With r²SCAN, we obtain for ScMoSi (Pnma) an average interband ε₂ between 800 and 2500 nm of 26.
Calculations on La2ScRhPd2Sn3 (Amm2) with r²SCAN yield an average interband ε₂ between 800 and 2500 nm of 22.
Calculations on NbInSb (Fddd) with r²SCAN yield an average interband ε₂ between 800 and 2500 nm of 25.
With r²SCAN, we obtain for Sc$_{8}$C$_{2}$N$_{3}$ (C2/m) an average interband ε₂ between 800 and 2500 nm of 12.
With r²SCAN+rVV10, we obtain for Y$_{3}$In$_{2}$Te$_{6}$ (C2/m) an average interband ε₂ between 800 and 2500 nm of 2.6.
Calculations on L11 NiCu with r²SCAN yield an average interband ε₂ between 800 and 2500 nm of 40.
Calculations on NiRh2Ir (I4/mmm) with r²SCAN yield an average interband ε₂ between 800 and 2500 nm of 114.
With r²SCAN, we obtain for Ca$_{3}$YHf$_{2}$As$_{6}$ (C2/m) an average interband ε₂ between 800 and 2500 nm of 10.
With r²SCAN, we obtain for Sc$_{4}$In$_{3}$Sn (Pmm2) an average interband ε₂ between 800 and 2500 nm of 23.
Calculations on Au$_{7}$Zn$_{2}$Al$_{2}$ (Imm2) with r²SCAN yield an average interband ε₂ between 800 and 2500 nm of 53.
Calculations on ZrRu$_{4}$Sn$_{3}$ (I4/mmm) with r²SCAN yield an average interband ε₂ between 800 and 2500 nm of 19.
Calculations on ScNiPdAu (I$\bar{4}$m2) with r²SCAN yield an average interband ε₂ between 800 and 2500 nm of 24.